Computed values

## CsMg2Zn2As3 (P-4m2), neutral As vacancy (4-fold site), supercell size: 32 atoms
HSE06 results
remark: doubtful: a missing or small moment may come from starting with too little spin, or none
calculated largest eigenvalue gap in the neighborhood of the Fermi level: 0.567 eV
calculated energy gap between occupied and unoccupied states: 0.000 eV
total spin magnetic moment of the cell: 0.000 μ_B
maximum local spin moment: 0.000 μ_B

## Ti3Pd4In2 (P-3m1)
LDA results
remark: doubtful: it includes the strain energy of another functional's geometry
ΔHf: -0.53 eV/atom

## CrTa2NbC4 (R3m)
HSE06 results
density of electronic states g(E) within roughly 0.4 eV on either side of the Fermi level: 0.233 states/eV per atom
spin polarization ratio near the Fermi energy: -8.64 %
maximum local spin moment: 2.474 μ_B

## Y2ZrZn3 (P-3m1), (10-10) surface, 8.4 Å film
PBEsol results
surface energy per unit area: 1.38 J m-2

## B-Ta2O5 (C2/c), Ag substituting for Ta, 1 in 8
HSE06 results
calculated largest eigenvalue gap in the neighborhood of the Fermi level: 2.478 eV
calculated energy gap between occupied and unoccupied states: 1.643 eV
measured: undoped Ta2O5 (phase not stated): band gap 4.0 eV

## Mg6AuBi2(10-10) (P-62m), 6.6 Å slab
r²SCAN+SOC results
workfunction: 3.89 eV

## La4Y3ScO12 (P-1)
PBEsol results
density: 6.070 g/cm3
mean nearest-neighbour distance: 2.214 Å
a-axis lattice constant: 5.781 Å
b-axis length: 5.981 Å
lattice parameter c: 8.382 Å
mean nearest-neighbour (NN) distance of scandium for a coordination number of 6: 2.135 Å

## MgSiO3 (magnesium metasilicate) (Imm2), O-site F (site 1 of 4), 1-in-18 replacement
PBEsol results
calculated largest eigenvalue gap in the neighborhood of the Fermi level: 4.159 eV
calculated energy gap between occupied and unoccupied states: 0.000 eV
measured: undoped MgSiO3 (enstatite, Pbca): band gap 8.8 eV (300 K, normal-incidence specular reflectance)

## zircon-type LuVO4 (I41/amd), (100) surface, 3.5 Å film
MACE-MPA-0 (machine-learned potential) results
surface energy per unit area: 0.84 J m-2

## MnIr2Al3(101) (P4/mmm), 11.2 Å slab
r²SCAN+rVV10 results
surface energy per unit area: 2.70 J m-2

## Ti4AuSbN2 (P-6m2), Sb-site Sn, 1-in-4 replacement
r²SCAN+SOC results
ΔE_sub: -0.24 eV

## NpPt (Cmcm)
PBEsol+SOC results
magnetic moment: 1.70 μB/atom

## A15 Mo3Sn, Mo-site Mn, 1-in-24 replacement
PBEsol results
density of electronic states g(E) within roughly 0.4 eV on either side of the Fermi level: 0.617 states/eV per atom
spin polarization ratio near the Fermi energy: 4.37 %
maximum local spin moment: 2.231 μ_B

## LiHfPtAl (F-43m), Cd substituting for Al, 1 in 8
SevenNet-l3i5 (machine-learned potential) results
ΔE_sub: 0.79 eV

## Al3GaSb2As2 (Cmm2)
PBEsol results
hole effective mass (harmonic mean over directions): 0.142 m₀
GH: 33.81 GPa
Young's modulus (Voigt–Reuss–Hill average): 85.63 GPa
Γ-point frequency of the computational cell's topmost phonon branch: 353.0 1/cm
enthalpy of mixing ΔH_mix from the P-43m end members Al3GaSb4 and Al3GaAs4: 32.60 meV per atom
isotropic Poisson ratio (VRH): 0.266

## MgAgZn (P-6m2), Zn-site Cd, 1-in-12 replacement
r²SCAN+D4 results
remark: doubtful: it includes the strain energy of another functional's geometry
ΔE_sub: 0.11 eV

## YSc3Al2N6 (P-3m1), neutral Y vacancy, supercell size: 48 atoms
PBEsol results
remark: doubtful: the moment doesn't fit the electron count, so bands are partly filled on this k-mesh
total spin magnetic moment of the cell: 1.203 μ_B
maximum local spin moment: 0.107 μ_B

## Ni2AuZn (I-4m2), (100) surface, 7.5 Å film
BLYP results
remark: doubtful
workfunction: 4.29 eV

## Ag2CuZn3(010) (Cmmm), 6.3 Å slab
r²SCAN results
mean nearest-neighbour distance: 2.600 Å
slab thickness between the outermost nuclei: 4.526 Å
shortest interatomic distance d_min: 2.529 Å

## ScAlTe3 (R-3)
WC results
ΔHf: -0.79 eV/atom

## Zr3In (I4/mmm), Zr-site Na (site 1 of 2), 1-in-27 replacement
r²SCAN results
density of electronic states g(E) within roughly 0.4 eV on either side of the Fermi level: 0.889 states/eV per atom

## rhombohedral lanthanum aluminium oxide, La-site Eu, 1-in-8 replacement
PBEsol results
total spin magnetic moment of the cell: 6 μ_B
maximum local spin moment: 6.157 μ_B

## Zn2SnO4 (dizinc stannate) (Cmmm), O-site S (3-fold site), 1-in-16 replacement
HSE06 results
remark: doubtful: it includes the strain energy of another functional's geometry
ΔE_sub: 3.02 eV

## Mo3B2 (P4/mbm)
WC results
density of electronic states g(E) within roughly 0.4 eV on either side of the Fermi level: 0.537 states/eV per atom